DFT results

When Pb3S2Se (P-3m1) is calculated with MACE-MPA-0 (machine-learned potential), the atomic volume is 28.3 A^3/atom.